DFT (r2SCAN) gives monoclinic Al2SiGeP2 [Cm] a volume of 21 Å³ per atom.

PET-OMAD-S (machine-learned potential) gives monoclinic CdMg2S3 [Cc] a volume of 23 Å³ per atom.